Calculated properties

| Compound | System | Functional | Remark | Result |
|---|---|---|---|---|
| (0001)-oriented beta-Si3N4 with surface concentrations of 6.0 NH2/nm2 and 6.0 NH/nm2 | reaction N-AlEt2* + NH3 + NH3 → N-AlEt(NH2)* + C2H6 + NH3 (co-reactant's ligand exchange; following N-H* + AlEt3 → N-AlEt2* + C2H6; the grafted Al is bonded to one N and two NH2 of the surface), simulation cell of area 1.50 nm² | r2SCAN+rVV10 | this method missed its lab check on barriers; other bonds change too | activation barrier (from the adsorbed state) 1.27 eV |
| amorphous SiO2 with 4.1 F per nm² | ligand transfer F* + B(CH3)3 → CH3* + BF(CH3)2, which hands CH3 to a top Si atom (originally bonded to 3 O and 1 F), 1.45 nm² cell | ωB97M-V//r2SCAN+rVV10 | r2SCAN+rVV10 missed its lab check on barriers; one patch of a glass that a learned potential made; the surface is metastable, as it has a lower form | activation barrier (from the adsorbed state) 2.04 eV; transition-state energy (relative to the separated reactants) 1.54 eV; reverse barrier (from the adsorbed products) 2.25 eV; overall barrier (largest rise from any state to a later one, desorption included) 2.04 eV |
| hydroxylated monoclinic ZrO2(-111), with 2.3 terminal OH, 2.3 bridging OH and 2.3 H2O per nm² | reaction O-H* + MoO2Cl2 → O-MoO2Cl* + HCl (first ligand exchange), 1.33 nm² cell | rev-vdW-DF2//r2SCAN+rVV10 | r2SCAN+rVV10 missed its lab check on barriers; other bonds change too; the saddle covers only part of the step; the saddle may be that of another motion | activation barrier (from the adsorbed state) 0.67 eV; transition-state energy (relative to the separated reactants) -1.20 eV; reverse barrier (from an intermediate) 0.76 eV; overall barrier (largest rise from any state to a later one, desorption included) 0.87 eV |
| (2×1)-reconstructed Si(100) surface with each dimer atom capped by a single Br | etch step (*Si)2(*SiBr)SiBr + H2O(g) + H2O(g) → (*Si)2(*SiBr)Si(OH) + HBr(g) + H2O(g) (H2O replacing Br, with a second H2O as the proton's relay), in-plane cell area of 1.18 nm² | HSE06-D3(BJ)//r2SCAN+rVV10 with a CCSD(T) cluster correction | r2SCAN+rVV10 missed its lab check on barriers | activation barrier (from the adsorbed state) 0.81 eV; transition-state energy (relative to the separated reactants) 0.30 eV; reverse barrier (from the adsorbed products) 0.64 eV; overall barrier (largest rise from any state to a later one, desorption included) 0.81 eV |
| clean Ge(001)-2x1 | reaction PH2C(CH3)3(g) → PHC(CH3)3* + H* (dissociative adsorption) at the two atoms of one dimer (bare Ge and bare Ge), surface supercell of 2.56 nm² | rev-vdW-DF2//r2SCAN+rVV10 | r2SCAN+rVV10 missed its lab check on barriers | activation barrier (from the adsorbed state) 0.87 eV; transition-state energy (relative to the separated reactants) -0.37 eV; reverse barrier 0.97 eV |
| otherwise clean (10-10)-oriented GaN surface | reaction In(CH3)2* + H* → InCH3* + CH4(g) (elimination from an adsorbed fragment; the group's CH3 leaves with the other site's H) at two bonded surface atoms (Ga-H and N-In(CH3)2), surface supercell of 1.32 nm² | r2SCAN+rVV10 | not checked against measurements; the surface rearranged as it relaxed | activation barrier 2.42 eV; reverse barrier (from the adsorbed products) 2.15 eV |
| otherwise clean Si(001)-2×1, with its top layer of Ge | reaction AsH* → As* + H* (decomposition of an adsorbed fragment; the group's H moves to a surface Ge atom that is bonded to its site) bridging neighbouring atoms of two dimers in one row (Ge and Ge), 2.36 nm² cell | HSE06-D3(BJ)//r2SCAN+rVV10 | r2SCAN+rVV10 missed its lab check on barriers | activation barrier 1.11 eV |
| clean GaSb(110) | reaction NH2N(CH3)2(g) → NH2* + N(CH3)2* (dissociative adsorption; NH2 goes to the Sb atom and N(CH3)2 to the Ga atom) at two bonded surface atoms (bare Ga and bare Sb), 1.58 nm² cell | rev-vdW-DF2//r2SCAN+rVV10 | r2SCAN+rVV10 missed its lab check on barriers; its electronic state is in doubt | activation barrier (from the adsorbed state) 1.30 eV; transition-state energy (relative to the separated reactants) 0.17 eV; reverse barrier 1.42 eV |
| GeS2 in the amorphous state | reaction Ge-S + HBr → Ge-Br + H-S of one molecule with one Ge-S bond, for cleavage of one 2.35 Å bond selected for a low transition-state energy, where the attacked Ge has 2 S neighbors and the departing S has 2 Ge neighbors, with an Ge–S–Ge angle of 83° | r2SCAN on r2SCAN+rVV10 geometries | barely checked against measurements; a learned potential made the glass; probably about 0.2 eV too low, to judge by coupled cluster on molecules; next to no barrier is left with zero-point energy | activation barrier (from the molecule's lowest state beside the bond) 0.03 eV |
| (0001) surface of InN, hydrogen-terminated away from the reaction site | reaction OH* + H* → H2O(g) (recombinative desorption) at two neighbouring top atoms (In-OH and In-H), θ(H) = 3/4, in-plane cell area 1.30 nm² | RPBE//r2SCAN+rVV10 | r2SCAN+rVV10 missed its lab check on barriers; the surface rearranged as it relaxed | activation barrier 1.00 eV; overall barrier (largest rise from any state to a later one, desorption included) 1.00 eV |
| amorphous Si2N2O terminated with 1.7 NH2, 3.4 OH and 3.4 NH groups per nm² | etch step (*N)(*O)2Si(NH2) + HF(g) + HF(g) → (*N)(*O)2SiF + HF(g) + NH3(g) (HF replacing NH2, with a second HF as the proton's relay), Si site with initial bond lengths Si-O 1.63, 1.64 Å and Si-N 1.71, 1.72 Å, breaking the 1.71 Å bond, 1.18 nm² cell | RPBE//r2SCAN+rVV10 | r2SCAN+rVV10 missed its lab check on barriers; a higher saddle may lie on the way; its edge-sharing tetrahedra may be unusually reactive; one patch of a glass that a learned potential made; one site of one small amorphous model; the saddle covers only a later part of the step; the surface is metastable, as it has a lower form | activation barrier (from the adsorbed state) 0.49 eV; transition-state energy (relative to the separated reactants) -0.52 eV; overall barrier (largest rise from any state to a later one, desorption included) 0.52 eV |
| otherwise H-terminated diamond (110) surface | reaction NH3(g) → NH2* + H* (dissociative adsorption) at two bonded surface atoms (bare C and bare C), surface supercell of 1.07 nm² | ωB97M-V//r2SCAN+rVV10 | r2SCAN+rVV10 missed its lab check on barriers | activation barrier (from the adsorbed state) 1.05 eV; transition-state energy (relative to the separated reactants) 0.80 eV; reverse barrier 3.12 eV |